First-principles data

GaGeSe in #166 was studied in r2SCAN+rVV10, where its density equals 5.09 g/cm³, its energy above competing phases equals 8 meV/atom and its cohesive energy equals 3.71 eV/atom.
Within r2SCAN meta-GGA, the (100) surface of La9Ni5O19 in Pmma is found to have a surface energy of 1.43 J/m2.
a (10-14)-oriented Au$_6$Pd surface in #166 was studied in r2SCAN meta-GGA, where its surface energy equals 1.08 J/m2.
The (110) surface plane of TbNiGe₂ in Cmcm (spin polarisation off) was studied in GGA-PBEsol, where its work function equals 3.47 eV.
AsScTe in #62 (temperature: 300, doping: 20) was studied in r2SCAN meta-GGA, where its complexity factor with 10²⁰ electrons per cm³ at 300 K equals 2.3, its ratio of the best axis's peak power factor with electrons at 300 K to the worst axis's at that doping equals 1.3, its complexity factor with 10²⁰ holes per cm³ at 300 K equals 4.1, its ratio of the best axis's peak power factor with holes at 300 K to the worst axis's at that doping equals 2.5 and its two-signed Seebeck coefficient at 300 K equals 102 μV/K.
A Zn atom occupying an Al lattice site (Zn$_{Al}$) in Al$_4$C$_2$SSe in #82 was studied in r2SCAN, against HSE06's band edges, where its defect's acceptor level, above the valence-band top equals 0.91 eV, its defect's deepest level, from the nearer band edge equals 0.91 eV, its peak of the defect's emission equals 1.06 eV and its defect's classical barrier to capture equals 0.85 eV.
In$_8$La$_2$Ru in #123 was studied in r2SCAN+rVV10, where its bulk modulus equals 70 GPa.
Within r2SCAN+rVV10, BeCd$_4$Te$_5$ in #119 is found to have a volume of 32.0 Å³/atom.